Computed values

Compound & Symmetry & Theory & Result \\
\hline
Na2TeO3 (sodium tellurite) & No. 14 & r²SCAN shifted to the HSE06 gap & refractive index n for 589 nm light polarised at 40° to the c axis 1.81; principal refractive index at 589 nm (38° from a) 1.95; real part of the refractive index for E ∥ b at 589 nm 1.96 \\
Bi2MgMnO6 & P21/c & r²SCAN+U shifted to the HSE06 gap & real part of the refractive index for E ∥ b at 589 nm 2.68; principal refractive index at 589 nm (axis nearly normal to the ab plane) 2.71; principal refractive index at 589 nm (5° from a) 2.77 \\